r2SCAN+rVV10 gives S₁₇W₉ (space group C2/m) a formation energy from the elements of -0.83 eV/atom. DFT (r2SCAN) predicts that CaHgSn (space group P6₃mc) has a formation energy from the elements of -0.60 eV/atom. r2SCAN+rVV10 gives NiPdSe₂Te₂ (space group Pm) a formation energy from the elements of -0.31 eV/atom. DFT (r2SCAN) gives Co₃Ge₄Ni (space group Pm) a formation energy from the elements of -0.14 eV/atom. DFT (r2SCAN) predicts that As₆OS₂Sn₉ (space group P31m) has a formation energy from the elements of -0.17 eV/atom. DFT (r2SCAN) gives moganite (O₂Si) a formation energy from the elements of -3.02 eV/atom. In experiments on O2Si (alpha, P3121), the formation enthalpy is -910.94 kJ/mol (298 K). optB86b-vdW predicts that Ru11TcO47Br (space group P1) has a formation energy from the elements of -0.79 eV/atom. DFT (r2SCAN) predicts that N₁₀Sc₂Zr₇ (space group P6₃/mmc) has a formation energy from the elements of -1.89 eV/atom.